Relaxed structures from a DFT study of F on O's site next to La on Zr's site in ZrO2 (P21/c); on the O site with 3 Zr at a mean 2.09 Å

They can include metastable forms, forms that only their symmetry keeps from distorting, and reference structures, such as a clean host or a free molecule. Many lattices were held, and may come from another functional. Learned potentials proposed many of the starting structures, and made any amorphous part.

A supercell with the defect (1 F, 1 La, 95 O and 47 Zr atoms, charge +1, net moment 1 μB), relaxed in HSE06:
144
Lattice="-4.2917 -10.4497 -5.2508 4.2917 -10.4497 5.2508 -11.1685 5.2249 5.2802" pbc="T T T"
Zr -3.401 -10.246 -3.73
O -4.979 -9.115 -2.729
O -4.495 -6.577 -2.501
O -4.537 -11.74 -2.414
O -2.519 -14.75 -1.83
O -7.807 -9.535 -1.828
O -2.621 -9.543 -1.832
O -2.612 -4.32 -1.819
Zr -6.08 -5.492 -1.549
Zr -6.039 -10.596 -1.421
Zr -3.793 -13.296 -1.079
Zr -3.787 -8.052 -1.095
Zr -8.99 -8.047 -1.078
O -2.105 -17.384 -0.776
O -7.234 -12.154 -0.84
O -2.111 -12.147 -0.786
O -12.382 -6.956 -0.785
O -7.268 -6.946 -0.775
O -2.095 -6.944 -0.789
O -5.415 -3.885 -0.155
O -0.253 -19.619 -0.114
O -5.386 -14.386 -0.08
O -0.21 -14.406 -0.128
O -10.536 -9.188 -0.103
O -5.384 -9.159 -0.09
O -0.234 -9.185 -0.12
O -10.523 -3.954 -0.095
O -10.073 -6.489 0.148
O -4.953 -6.482 0.138
O -4.943 -11.694 0.174
O -3.547 -3.472 0.718
O -3.042 -13.967 0.792
O -8.212 -8.732 0.812
O -3.064 -8.707 0.817
O -13.363 -3.525 0.82
O -8.184 -3.501 0.822
Zr -1.338 -18.082 1.096
Zr -6.489 -12.842 1.119
Zr -1.347 -12.825 1.069
Zr -11.644 -7.618 1.129
Zr -6.531 -7.625 1.125
Zr -1.32 -7.63 1.108
La -1.407 -2.569 1.118
Zr -11.648 -2.404 1.117
Zr -6.481 -2.362 1.124
Zr 0.921 -15.457 1.513
Zr -4.255 -15.443 1.549
Zr -9.402 -10.242 1.548
Zr 0.92 -10.219 1.503
Zr 0.985 -5.054 1.536
Zr -9.397 -4.998 1.544
Zr -4.404 0.333 1.514
Zr -4.252 -10.222 1.561
Zr -4.304 -5.148 1.648
O -7.677 -11.338 1.834
O -2.562 -11.348 1.846
O -2.497 -6.057 1.815
O -7.674 -0.88 1.846
F -2.617 -0.72 1.835
O -2.548 -16.592 1.855
O -12.856 -6.13 1.863
O -7.68 -6.108 1.852
O -5.803 -14.319 2.533
O -0.661 -14.33 2.468
O -10.949 -9.111 2.522
O -5.824 -9.099 2.529
O -0.669 -9.125 2.504
O -10.968 -3.884 2.528
O -5.82 -3.89 2.545
O -5.866 1.386 2.514
O -0.522 -4.034 2.643
O -0.238 -11.767 2.685
O -5.341 -1.317 2.744
O -5.362 -17 2.763
O -10.483 -11.805 2.769
O -5.359 -11.788 2.781
O -10.512 -6.568 2.762
O -5.376 -6.579 2.785
O -0.197 -6.619 2.754
O -10.504 -1.349 2.765
O -8.633 -14.775 3.436
O -3.457 -14.77 3.433
O -8.637 -9.57 3.444
O -3.496 -9.55 3.449
O 1.679 -9.533 3.391
O -3.416 -4.281 3.389
O -8.631 0.885 3.437
O -8.651 -4.342 3.452
Zr -6.93 -10.679 3.748
Zr -1.789 -10.646 3.72
Zr -12.072 -5.441 3.739
Zr -12.059 -0.247 3.733
Zr -6.923 -15.884 3.754
Zr -12.044 -10.674 3.769
Zr -6.957 -5.435 3.769
Zr -1.722 -5.448 3.76
Zr -6.941 -0.226 3.758
Zr 0.443 -13.228 3.987
Zr 0.494 -8.067 4.144
Zr -9.83 -13.294 4.183
Zr -4.667 -13.271 4.178
Zr -9.828 -8.06 4.166
Zr -4.698 -8.068 4.192
Zr -9.837 -2.83 4.18
Zr -4.667 -2.824 4.159
Zr -9.811 2.395 4.166
O 2.103 -12.13 4.326
O -8.115 -12.181 4.478
O -2.959 -12.162 4.476
O -8.111 -6.963 4.464
O -2.992 -6.92 4.458
O -8.114 -1.721 4.478
O -1.135 -9.119 5.135
O -11.293 1.149 5.117
O -6.249 -9.191 5.153
O -6.24 -3.954 5.154
O -10.894 3.991 5.332
O -10.936 -11.725 5.411
O -5.786 -11.725 5.399
O -0.654 -11.631 5.352
O -10.936 -6.492 5.376
O -5.792 -6.489 5.388
O -0.64 -6.468 5.385
O -10.921 -1.326 5.413
O -5.778 -1.28 5.382
O 1.217 -8.745 6.046
O -3.909 -3.499 6.036
O -9.07 -8.726 6.078
O -3.929 -8.713 6.07
O -9.055 -3.506 6.056
O -9.057 1.72 6.076
Zr -7.352 -7.618 6.373
Zr -2.237 -7.564 6.35
Zr -7.331 -2.413 6.37
Zr -5.113 -10.229 6.797
Zr -5.114 -5 6.793
O -8.548 -11.353 7.099
O -8.53 -6.094 7.063
O -3.397 -6.085 7.096
O -8.513 -0.925 7.123
O -6.67 -9.108 7.767
O -6.672 -3.888 7.783
O -6.211 -6.574 7.993
Zr -7.774 -5.45 8.982
